Computed values

At the PBEsol level, a (11-20)-oriented Sn2SrTe3 surface (space group P-3m1, #164) (11.3 Å thin film) shows a surface energy of 0.47 J/m².
According to HSE06, a neutral Al vacancy (next to 8 Al and 4 Cu) in TaCuAl6 (space group P4/mmm) (32-atom cell, from the pure elements) (remark: doubtful: it includes the strain energy of another functional's geometry) has a defect formation energy of -0.29 eV.
According to rVV10, a freestanding sheet of RhTeBr (space group P21/m, #11) (layer number N = 1) has a mean electron mass of 0.27 electron masses.
At the SCAN level, MgBa2H6 (space group Fm-3m, #225) shows a calculated smallest direct gap of 2.850 eV.